DFT results

| Compound | Space group | System | Method | Remark | Result |
|---|---|---|---|---|---|
| rock-salt SrTe | Fm-3m | (210) surface, ending in SrTe over SrTe | r2SCAN+rVV10 | - | tensile surface stress averaged over directions 0.4 N/m |
| Ba3(PO4)2 | R-3m | Eu on Ba's site, site 3a at 0 0 0 | r2SCAN with HSE06 band edges | - | unpaired electrons (charge +1) 6; unpaired electrons (charge 0) 7 |
| monoclinic B4 Br23 Tb16 (11-1) | C2/m, No. 12 | Br (out of 3 Br) termination above Br, Br and Tb | r2SCAN+rVV10 | - | work function 4.16 eV |
| AgCuGeSe3 | Cc | Cu vacancy, in the growth that favours it most | r2SCAN with HSE06 band edges | - | formation energy with Fermi level at valence band top (charge 0) 0.46 eV; formation energy with Fermi level at valence band top (charge -1) 0.62 eV |
| orthorhombic silver aluminium oxide (AgAlO2) | Pna2_1, No. 33 | silicon-on-aluminum substitution | r2SCAN with HSE06 band edges | - | transition level above valence band (+1/0) 2.32 eV; transition level below conduction band (+1/0) 0.07 eV |
| 6H-Ba4Ta2O9 | P6_3/m, No. 176 | neutral tantalum-site vacancy, under tantalum-rich conditions | r2SCAN | - | defect formation energy 13.93 eV |
| Y5Pt2Sb | I4/mcm | (001) surface, ending in Sb over 2 Y | r2SCAN | - | work function 4.46 eV |
| rhombohedral O1 P1 Y1 Zn1 | R-3m, No. 166 | zinc-site vacancy | DD-RSH-CAM | further charges may be stable | transition level above valence band (+2/-2) 0.10 eV; transition level below conduction band (+2/-2) 2.19 eV |
| hexagonal Ag1 La3 Se7 Si1 | P6_3, No. 173 | silver-site vacancy | HSE06 | - | transition level above valence band (+1/0) 0.24 eV; transition level below conduction band (+1/0) 2.12 eV; transition level above valence band (0/-1) 0.50 eV; transition level below conduction band (0/-1) 1.86 eV |
| triclinic O14 P4 Sr1 V2 | P-1, No. 2 | neutral strontium-site vacancy, under strontium-rich conditions | r2SCAN+U | - | defect formation energy 7.65 eV |
| monoclinic indium gallium zinc oxide (InGaZnO4) | P2/m, No. 10 | aluminum-on-zinc substitution neighboring a lithium-on-zinc substitution, ordered arrangement of the alloy atoms | HSE06 | shallow levels aren't counted | highest stable charge 1 e; lowest stable charge 0 e |
| monoclinic Cu1 La1 S2 | P2_1/c, No. 14 | sulfur-site vacancy, at (0.42, 0.12, 0.72) on a 4e lattice site | r2SCAN with HSE06 band edges | further charges may be stable | zero phonon line (hole capture at charge 0) 1.11 eV; relaxation energy (hole capture at charge 0) 0.54 eV; emission peak if radiative (hole capture at charge 0) 0.56 eV; emission width at 300 K (hole capture at charge 0) 0.40 eV |